Formula & Symmetry & System & Functional & Remark & Result & observed \\
\hline
SrCaScReO6 & No. 216 & - & LAK & - & near-Fermi-level density of states (DOS, window half-width ≈ 0.2 eV) 0.473 states/eV per atom; maximum local spin moment 0.000 μ_B & - \\
CoCuSi2 & No. 26 & under biaxial strain of +1.5% in the (001) plane & DFT-PBE & - & near-Fermi-level density of states (DOS, window half-width ≈ 0.2 eV) 0.317 states/eV per atom & - \\
ordered Zr0.5Ti0.5Se2 & No. 164 & lattice fixed to that of ZrTiS4 & PBE+D3(BJ) & - & near-Fermi-level density of states (DOS, window half-width ≈ 0.2 eV) 0.253 states/eV per atom & - \\
Ru3SiGe4 & No. 156 & - & DFT-PBEsol & - & near-Fermi-level density of states (DOS, window half-width ≈ 0.2 eV) 0.706 states/eV per atom & - \\
FePdAs & No. 189 & - & DFT-PBE & - & near-Fermi-level density of states (DOS, window half-width ≈ 0.2 eV) 1.075 states/eV per atom; spin polarisation of the electronic states near the Fermi level -54.16 %; maximum local spin moment 2.770 μ_B & - \\
Na2TaBiO6 & No. 123 & +1% [100] uniaxial strain & DFT-PBE & doubtful & near-Fermi-level density of states (DOS, window half-width ≈ 0.2 eV) 0.155 states/eV per atom & - \\
Au2AgCu & No. 225 & - & DFT-r2SCAN & - & near-Fermi-level density of states (DOS, window half-width ≈ 0.2 eV) 0.265 states/eV per atom; ⟨vF⟩ 12.97 10⁵ m/s & - \\
Hf3NbN4 & No. 221 & - & PW91 & - & near-Fermi-level density of states (DOS, window half-width ≈ 0.2 eV) 0.399 states/eV per atom & - \\
BiNiO3 & No. 161 & under biaxial strain of +1.6% in the (0001) plane & DFT-PBEsol & - & near-Fermi-level density of states (DOS, window half-width ≈ 0.2 eV) 0.499 states/eV per atom; E(ε) − E(0) 4.913 meV per atom; average in-plane stress (σxx + σyy)/2 (tensile > 0) 4.585 GPa & - \\
Nb3B4 & Immm & -1% biaxial strain in the (001) plane & DFT-PBE & - & near-Fermi-level density of states (DOS, window half-width ≈ 0.2 eV) 0.298 states/eV per atom; E(ε) − E(0) 4.152 meV per atom; average in-plane stress (σxx + σyy)/2 (tensile > 0) -6.194 GPa & - \\
Ca2InSb & No. 38 & - & PBE+D3(BJ) & - & near-Fermi-level density of states (DOS, window half-width ≈ 0.2 eV) 0.670 states/eV per atom; ⟨vF⟩ 3.642 10⁵ m/s & - \\
TiRu & P4/nmm & - & r2SCAN+rVV10 & - & near-Fermi-level density of states (DOS, window half-width ≈ 0.2 eV) 0.726 states/eV per atom; ⟨vF⟩ 3.551 10⁵ m/s & - \\
rock salt SiC & - & +1.2% [111] uniaxial strain & DFT-PBE & - & near-Fermi-level density of states (DOS, window half-width ≈ 0.2 eV) 0.159 states/eV per atom; ⟨vF⟩ 5.082 10⁵ m/s; E(ε) − E(0) 2.480 meV per atom; applied uniaxial stress (σ > 0 for tension) 7.775 GPa & - \\
AgCu2Al3 & No. 42 & +1.6% (001) biaxial strain, out-of-plane dimension fixed & DFT-r2SCAN & - & near-Fermi-level density of states (DOS, window half-width ≈ 0.2 eV) 0.291 states/eV per atom; average in-plane stress (σxx + σyy)/2 (tensile > 0) 3.581 GPa & - \\
VBC & P-6m2 & - & DFT (LDA) & - & near-Fermi-level density of states (DOS, window half-width ≈ 0.2 eV) 0.643 states/eV per atom; ⟨vF⟩ 4.431 10⁵ m/s & - \\
diamond-cubic Ge & No. 227 & - & DFT-PBE & - & near-Fermi-level density of states (DOS, window half-width ≈ 0.2 eV) 0.026 states/eV per atom; shear modulus (VRH average) 44.15 GPa; modulus of elasticity (Hill average) 106.3 GPa; elastic constant C11 104.1 GPa; elastic constant C12 37.78 GPa; elastic constant C44 53.50 GPa & shear modulus 53.82 GPa (cubic, 298 K), Young's modulus 133 GPa (single crystal, 298 K, whisker, along its axis), C11 128.53 GPa (single crystal, 293 K, high purity), C12 48 GPa (diamond), C44 67 GPa (diamond, single crystal) \\
hcp Rh & No. 194 & - & WC & - & near-Fermi-level density of states (DOS, window half-width ≈ 0.2 eV) 1.594 states/eV per atom & - \\
hcp Ru & - & under biaxial strain of +1.5% in the (0001) plane & rSCAN & - & near-Fermi-level density of states (DOS, window half-width ≈ 0.2 eV) 0.771 states/eV per atom; ⟨vF⟩ 6.938 10⁵ m/s & - \\
PtCo3Ge2Si2 & No. 6 & +1% [001] uniaxial strain & DFT-PBEsol & - & near-Fermi-level density of states (DOS, window half-width ≈ 0.2 eV) 0.391 states/eV per atom; E(ε) − E(0) 0.653 meV per atom; applied uniaxial stress (σ > 0 for tension) 1.858 GPa & - \\
tetragonal WSi2 & No. 139 & - & TPSS & - & near-Fermi-level density of states (DOS, window half-width ≈ 0.2 eV) 0.090 states/eV per atom & - \\
Pb2HfNbO6 & No. 123 & - & vdW-DF-cx & - & near-Fermi-level density of states (DOS, window half-width ≈ 0.2 eV) 0.365 states/eV per atom & - \\
Cu3Au-type PdCu3 & - & +2% (111) biaxial strain, out-of-plane dimension fixed & DFT-r2SCAN & - & near-Fermi-level density of states (DOS, window half-width ≈ 0.2 eV) 0.343 states/eV per atom; ⟨vF⟩ 6.900 10⁵ m/s; E(ε) − E(0) 11.42 meV per atom; average in-plane stress (σxx + σyy)/2 (tensile > 0) 6.872 GPa & - \\
K2TaBiO6 & No. 123 & under an applied pressure of 10 GPa & optB86b-vdW & doubtful & near-Fermi-level density of states (DOS, window half-width ≈ 0.2 eV) 0.088 states/eV per atom & - \\
AlB2P2As & No. 156 & under biaxial strain of +1% in the (10-10) plane & DFT-PBEsol & - & near-Fermi-level density of states (DOS, window half-width ≈ 0.2 eV) 0.234 states/eV per atom; E(ε) − E(0) 2.723 meV per atom; average in-plane stress (σxx + σyy)/2 (tensile > 0) 2.856 GPa & - \\